Crystal; Space group; Functional; Computed band gap [eV]
monoclinic MgFeV₄O₁₂; #10; r2SCAN+U; 1.34